DFT results

freestanding polar orthorhombic (Pmn2_1) HfO2 (010) slab with 6 cation layers, indexing cell 3.4 Å × 5.1 Å × 3.8 Å, H2O uptake of 1 per 26 Å² per side by one-shot HSE06 on r2SCAN+rVV10 orbitals and geometries (remark: this method missed its lab check; sensitive to the arrangement of H; the k-mesh can miss a band edge) => ionisation energy (from the bulk band edge, mean of both faces) 7.56 eV
clean (-111)-oriented monoclinic ZrO2 surface, surface Zr atom (bonded to 6 O, and to O of the adsorbate; 1.4 Å below the adsorbate-free surface's top heavy atom; one of 3 alike) beside intact adsorbed dicobalt hexacarbonyl tert-butylacetylene, at a coverage of 0.75/nm² by r2SCAN ΔSCF on r2SCAN+rVV10 geometries (remark: its lab check passed, but had no case like this; its calibration, in a metal, may not carry over; at best metastable, as a reacted form is lower; less sure, as electrons probably drifted into a level that the hole pulls down; less sure for a transition metal in a compound) => core-level Zr 3d5/2 binding energy (from the vacuum level of the adsorbate-free surface, calibrated to one measured line) 186.78 eV
AlN, Zn_{Al}-Be_{Al} associate, charge +1, spin 3/2, about Cs symmetry, nucleus: Al with 4 N at 1.87 to 1.89 Å, 1.89 Å from the atom with the most spin by DD-PBE0 on HSE06 geometries (remark: a lower, rearranged state exists; a state with opposed spins is lower; the ground state is unsure) => quadrupole coupling eQVzz/h of ²⁷Al 4.16 MHz, net spin on the atom (in its Voronoi cell) -0.002 electrons
cluster of 5 Mn atoms on a MoS2 monolayer, most stable structure located, not reacted with the substrate by DFT-PBEsol (remark: the same calculation in r2SCAN+rVV10 missed its lab check; rests on an intact structure that is metastable against reacting with the surface) => energy to detach one atom as an isolated adatom 1.42 eV
an interstitial N2 molecule in amorphous InGaZnO4, mean over sites beside voids by HISS + transition-state theory with r2SCAN prefactors (remark: a learned potential made the glass; not checked against measurements; a lower hop is often missed; one hop doesn't show how mobile it is) => log10 of the lowest-barrier hop's rate per second (charge 0, N2 moves to another place, at 100 °C) -11.5, log10 of the lowest-barrier hop's rate per second (charge 0, N2 moves to another place, at 250 °C) -4.7, log10 of the lowest-barrier hop's rate per second (charge 0, N2 moves to another place, at 400 °C) -1.0
one C atom on free-standing monolayer h-BN with a Stone-Wales defect, the relaxed defect's two sides differ, and one is called the upper, at the transition state for passing through by RPBE-D3(0) on r2SCAN+rVV10 geometries (remark: bonds of the sheet break open; the atom heals the defect) => net spin moment 2 μB, size of the largest atomic moment that opposes the main one (in its PAW sphere) 0.18 μB, size of the largest atomic moment (in its PAW sphere) 0.68 μB
a-InGaZnO (In:Ga:Zn = 3:1:2), In atom (bonded to 6 O; 3.81 Å from the defect) at an O vacancy (charge +2; the missing O was bonded to 2 In, 1 Ga and 1 Zn; nearest metals In at 1.9 Å, Ga at 2.0 Å, In at 2.6 Å, In at 2.9 Å and Zn at 3.2 Å) by DFT-r2SCAN (remark: such values missed their lab check, which had only other elements; a learned potential made the glass; includes a lasting rearrangement of the glass; the sign means little, as η is near 1) => quadrupole coupling C_Q of ¹¹⁵In 229 MHz, field-gradient asymmetry η 0.97
α-Al2O3 [R-3c], Ge on Al's site next to a vacancy of O, net spin 0 μB at charge +3 and 1 μB at charge +2, in a metastable form at charge +3 by DD-r2SCAN (remark: one charge is never the lowest (negative U); the pair isn't bound at some charges; such barriers missed their lab check, and real ones can be far lower) => classical capture barrier from the configuration-coordinate curves (hole capture at charge +2) 0.39 eV, Marcus capture barrier (hole capture at charge +2) 0.30 eV
Ga-site-doped GaN (P63mc, [B]/([B]+[Ga]) = 2.78%, N_B = 1.2×10²¹ cm⁻³), without spin-orbit coupling, periodic arrangement of neutral dopant atoms, undoped bulk r2SCAN cell dimensions by TASK on r2SCAN geometries (remark: not checked against measurements) => band velocity relative to the undoped band's (corrected for the array's band folding, conduction band, at the level that one electron per dopant would reach) 0.97, spectral weight kept by the unfolded band (conduction band, at the level that one electron per dopant would reach) 95 %, share of the band on B (conduction band, at the level that one electron per dopant would reach) 0.9 %, share of the band on the replaced atom before doping (conduction band, at the level that one electron per dopant would reach) 1.0 %
reaction ScCp3* → ScCp2* + (Cp)* on Al/Sc-terminated Al3Sc(111) precovered with 15.3 Al per nm², surface cell area 2.03 nm² by RPBE//rev-vdW-DF2 (remark: the surface itself rearranges; the layer rearranges into a higher form than its reference, and a lower one may exist; only an estimate, as no saddle converged) => activation barrier from the adsorbed reactant 0.83 eV, energy of the transition state relative to the gas-phase reactant 0.92 eV
gaseous Ga(NH2)(NHtBu)2, name: amidobis(tert-butylamido)gallium by ωB97X-D3(BJ) => shortest Ga-N distance (center to ligand) 1.827 Å, longest Ga-N distance (center to ligand) 1.834 Å, smallest N-Ga-N angle 114 degrees, largest N-Ga-N angle 124 degrees
Si, Ni_{i}-N_{Si} associate, N↑ − N↓ equivalent to 1 μB at q = 0 and 0 μB at q = -1 by HISS (remark: such barriers missed their lab check, and real ones can be far lower) => classical capture barrier from the configuration-coordinate curves (electron capture at charge 0) 0.74 eV, Marcus capture barrier (electron capture at charge 0) 0.61 eV, Marcus capture barrier (hole capture at charge -1) 0.43 eV
a-InGaZnO (In:Ga:Zn = 1:1:4), O atom (bonded to 1 In and 2 Zn; 3.53 Å from the defect) at an O vacancy (charge +2; the missing O was bonded to 1 In and 2 Zn; nearest metals Zn at 1.9 Å, Zn at 2.2 Å, Zn at 2.6 Å, In at 3.0 Å and In at 3.4 Å) by LAK on r2SCAN geometries (remark: such values missed their lab check; a learned potential made the glass) => quadrupole coupling C_Q of ¹⁷O 4.36 MHz
the gas-phase oxidative addition Rh(EtCp) + CH3OH → RhH(CH3O)(EtCp) by PW6B95-D3(BJ)//ωB97X-D3(BJ) (remark: the same calculation in ωB97M-V missed its lab check on transition metals' reaction enthalpies) => reaction enthalpy at 298 K -106.7 kJ/mol
the reaction Ir(cod)(Cp)* → Ir(cyclo[CCH2CH2CHCHCH2CH2CH])(Cp)* + H* on Ir(211) precovered with 1.6 (Cp) per nm², 1.82 nm² cell, cod: 1,5-cyclooctadiene by harmonic transition-state theory on optB88-vdW//rev-vdW-DF2 (remark: the same calculation in rev-vdW-DF2 missed its lab check on clean surfaces' barriers; an adsorbate's ring lies on the surface, and has nearly left its metal; the barrier may be far too high, as the path may not begin at the reactant's lowest pose; may be too fast, as any rise to the separated fragments isn't counted) => log10 of the forward rate constant in s⁻¹ (200 °C) 4.7, log10 of the forward rate constant in s⁻¹ (300 °C) 6.1, log10 of the forward rate constant in s⁻¹ (400 °C) 7.2
InMe3 adsorbed on GaN(10-10), with one OH on each top Ga and one H on each top N, coverage 1.01 per nm², intact by r2SCAN+rVV10 (remark: at best metastable, as a reacted form is lower in r2SCAN+rVV10) => shortest bond from adsorbate In to surface O 2.30 Å, largest change in In-C bond length on adsorption 0.041 Å